DFT results

* NiSnTeO6 in P-31c: r²SCAN+U maximum sphere-projected spin moment 1.76 μ_B, avg. spin splitting (VBM − 1 eV to VBM) 0.016 eV, average spin splitting within 1 eV above the conduction band minimum 0.009 eV, ΔE (lowest non-altermagnetic order minus lowest altermagnetic order) 1.7 meV per magnetic atom
* Mg3RhIn2 in Cmmm: DFT (r2SCAN) colour parameter L* 86, a* 4, CIE b* 4, C* 5
* KErSnI6 in P312: r²SCAN+rVV10 mean Bader charge on potassium atoms 0.84 e, mean Bader charge on erbium atoms 1.91 e, mean Bader charge on tin atoms 1.01 e, mean Bader charge on iodine atoms -0.63 e
* Ca6PdPt5 in Cmmm: DFT (r2SCAN) n(Pd 4d) per atom summed over filled states 9.7, DOS-weighted average of E − EF over occupied Pd 4d states -2.42 eV, n(Pt 5d) per atom summed over filled states 9.5, DOS-weighted average of E − EF over occupied Pt 5d states -2.48 eV
* ScMgNiGa in F-43m: DFT (r2SCAN) spectral reflectance R(λ) at 450 nm 36 %, spectral reflectance R(λ) at 550 nm 38 %, spectral reflectance R(λ) at 633 nm 43 %, spectral reflectance R(λ) at 650 nm 46 %
* ZrNbC2 in P4/mmm: DFT (r2SCAN) dip position in the reflection spectrum 670 nm, reflectance at the dip 30 %
* Mg2MoPd9 in P4/mmm: DFT (r2SCAN) interband ε2 at 0.5 eV 68, interband ε2 at 0.75 eV 65, interband ε2 at 1 eV 56, interband ε2 at 1.25 eV 42, interband ε2 at 1.5 eV 50, interband ε2 at 2 eV 24
* Sc2BiTe in R-3m: r²SCAN+rVV10 (remark: metallic, and in good metals electrons carry most of the heat) bulk modulus divided by modulus of rigidity 1.73, longitudinal sound velocity vL 4.17 km s⁻¹, transverse sound velocity 2.38 km s⁻¹, average sound velocity 2.65 km s⁻¹, Debye temperature (ΘD) 266 K, minimum lattice contribution to the thermal conductivity 0.57 W/m·K
* Zr6AuGa in Pm-3: DFT (r2SCAN) real relative permittivity (n² − k²) at 633 nm -19, imaginary part of the dielectric function at 633 nm 28
* SrCdMn2Cl8 in P2/m: hybrid DFT (HSE06) calculated direct gap Eg^dir 4.63 eV
* Rb2NaInSb2 in Ibam: r²SCAN+rVV10 mean Bader charge on rubidium atoms 0.74 e, mean Bader charge on sodium atoms 0.79 e, mean Bader charge on indium atoms 0.40 e, mean Bader charge on antimony atoms -1.33 e
* NbO2 in I41/amd: DFT (r2SCAN) plasma frequency 5.04 eV, root-mean-square Fermi velocity 6.94 ×10⁵ m/s, figure of merit ρ0λ 13.6 ×10⁻¹⁶ Ω m², lowest plasma frequency ωp 2.05 eV, largest principal plasma frequency 6.00 eV, ρλ product along the best axis 9.63 ×10⁻¹⁶ Ω m²
* TlPbBiS3 in P21/m: r²SCAN shifted to the HSE06 gap + SOC refractive index extrapolated to infinite wavelength 4.01, optical dielectric constant 16.1, real refractive index (589 nm) 4.42, long-wavelength birefringence 0.124, 589 nm birefringence 0.102, direct absorption edge (α = 1 μm⁻¹) 0.70 eV
* MgAuAl in Pnma: DFT (r2SCAN) interband ε2 at 3 eV 13, interband ε2 at 5 eV 3.3
* Zn(NH3)2Se4 in P21: r²SCAN+rVV10 elastic constant C44 12.6 GPa, elastic constant C55 8.9 GPa, elastic constant C66 9.9 GPa, elastic constant C15 -1.3 GPa, elastic constant C25 2.2 GPa, elastic constant C35 2.1 GPa
* Ca3Ga2 in Immm: DFT (r2SCAN) NN Ga–Ga separation 2.51 Å, Ca–Ga nearest-neighbor distance 3.18 Å
* Pd7In in Fm-3m: DFT (r2SCAN) enthalpy of formation -0.2 eV/atom
* Ag4HgF12 in Immm: DFT (r2SCAN) enthalpy of formation -1.3 eV/atom
* UPuFeIr in F-43m: DFT (r2SCAN) mean Bader charge on uranium atoms 0.89 e, mean Bader charge on plutonium atoms 0.44 e, mean Bader charge on iron atoms 0.10 e, mean Bader charge on iridium atoms -1.42 e
* Cu6SnWSe8 in F-43m: DFT (r2SCAN) pressure coefficient of the band gap dE_g/dP 24.5 meV/GPa, calculated V(dE_g/dV) -1.30 eV, K 53.0 GPa
* Na2Al2SnO6 in P-31m: r²SCAN shifted to the HSE06 gap direct absorption edge (α = 1 μm⁻¹) 5.82 eV, calculated absorption threshold measured from the band-gap energy 0.15 eV, direct absorption edge (α = 10 μm⁻¹) 6.19 eV, direct optical absorption coefficient α at λ = 589 nm 0.00 per μm, maximum theoretical PV efficiency for a 0.5-micrometer-thick absorber (direct absorption only) 0.0 %
* Na2SrMnCl6 in R3: r²SCAN+U+rVV10 Mn–Cl nearest-neighbor distance 2.54 Å, Na–Cl nearest-neighbor distance 2.69 Å, Sr–Cl nearest-neighbor distance 2.83 Å
* Ag3B6O10I in Pnma: DFT (r2SCAN) B–O nearest-neighbor distance 1.36 Å, Ag–O nearest-neighbor distance 2.36 Å, Ag–I nearest-neighbor distance 2.69 Å
* Sr7Sb3N2 in I4/mmm: r²SCAN+rVV10 modulus of rigidity 28.5 GPa, tensile modulus 71.0 GPa, lateral contraction ratio ν 0.24, density 4.72 g/cm³, K 46.3 GPa, universal anisotropy index (5G_V/GR + KV/KR − 6) 0.07